First-principles data

According to LAK on r2SCAN geometries, an In atom (bonded to 5 O; 3.69 Å from the defect) at an O vacancy with one H 3.7 Å away (charge -1; as H on metal; the missing O was bonded to 1 In and 2 Zn; the metals nearest to the vacant site are Zn at 1.7 Å, In at 1.8 Å, Zn at 1.8 Å, Zn at 3.0 Å and In at 3.4 Å) in amorphous In-Zn oxide (In:Zn = 2:1) (remark: such values missed their lab check, which had only other elements; a learned potential made the glass; it may ionize in a larger cell; metals trap two of the electrons, and in HSE06 such forms are almost never as stable as charge +1) has a quadrupole coupling C_Q of ¹¹⁵In of -169 MHz.